DFT results

formula & space group & system & method & hole effective mass (harmonic mean over directions) [m_e] \\
\hline
alpha-cristobalite SiO2 & P41212 & +1.2% uniaxial strain along [100] & PBE & 1.710 \\